Simulation summary

- monoclinic ZrTi2O6 in C2, +1.5% biaxial strain in the (100) plane, other dimensions held: rigid-ion Morse (force field) (remark: doubtful) total energy per atom referenced to zero strain 5.518 meV atom⁻¹, avg. in-plane stress (+ = tension) 2.631 GPa
- tetragonal TiTaNbC3 in I4mm, +1.6% biaxial strain in the (001) plane: CHGNet 0.3.0 (machine-learned potential) total energy per atom referenced to zero strain 7.222 meV atom⁻¹, avg. in-plane stress (+ = tension) 6.572 GPa
- trigonal In2Ga3AlSb6 in P3m1, +1% biaxial strain in the (0001) plane, other dimensions held: PET-MAD-S 1.6 (machine-learned potential) total energy per atom referenced to zero strain 2.202 meV atom⁻¹, avg. in-plane stress (+ = tension) 1.108 GPa
- Sn2Ge3Te5 in C2/m, +0.5% biaxial strain in the (001) plane: rev-vdW-DF2 total energy per atom referenced to zero strain 0.441 meV atom⁻¹, avg. in-plane stress (+ = tension) 0.468 GPa
- Nb5C2N3 in R-3m, +1% biaxial strain in the (10-10) plane, other dimensions held: PET-MAD-S 1.6 (machine-learned potential) total energy per atom referenced to zero strain 4.226 meV atom⁻¹, avg. in-plane stress (+ = tension) 6.058 GPa
- SnSe2, sheet, -1.2% biaxial strain in its plane: DFT-LDA total energy per atom referenced to zero strain 3.564 meV atom⁻¹, mean in-plane 2D stress (positive = tensile) -1.088 N/m
- tetragonal titanium orthosilicate in I4_1md, -1.5% biaxial strain in the (100) plane: MACE-MPA-0 (machine-learned potential) total energy per atom referenced to zero strain 8.802 meV atom⁻¹, avg. in-plane stress (+ = tension) -10.41 GPa
- triclinic Bi3AsO7 in P-1, +1% biaxial strain in the (001) plane: GGA-PBE total energy per atom referenced to zero strain 0.932 meV atom⁻¹, avg. in-plane stress (+ = tension) 1.296 GPa
- tetragonal ordered CdS0.5Se0.5 in P4/mmm, +2% biaxial strain in the (001) plane, other dimensions held: GGA-PBEsol total energy per atom referenced to zero strain 7.967 meV atom⁻¹, avg. in-plane stress (+ = tension) 3.177 GPa
- tetragonal ordered Ba0.5Sr0.5TiO3 in P4/mmm, +1.5% biaxial strain in the (001) plane: DFT-LDA total energy per atom referenced to zero strain 6.099 meV atom⁻¹, avg. in-plane stress (+ = tension) 5.596 GPa
- Hf3ZrO8 in Pmm2, +2% uniaxial strain along [010]: GGA-PBE total energy per atom referenced to zero strain 2.824 meV atom⁻¹, uniaxial tensile stress (negative in compression) 4.105 GPa
- alpha-SnO in P4/nmm, +3% biaxial strain in the (001) plane: PBE+D3(BJ) total energy per atom referenced to zero strain 14.64 meV atom⁻¹, avg. in-plane stress (+ = tension) 4.455 GPa